With r²SCAN, we obtain for LiGeB [F-43m] a magnetization M of 0.0 μ_B/atom.